Computed values

TiPd₄Al intermetallic (space group C2/m, no. 12) was studied in r2SCAN, where its elastic constant (C44) equals 74.4 GPa, its elastic constant (C55) equals 54.5 GPa, its elastic constant (C66) equals 81.4 GPa, its elastic constant (C15) equals -29.6 GPa, its elastic constant (C25) equals -7.9 GPa and its elastic constant (C35) equals 27.6 GPa.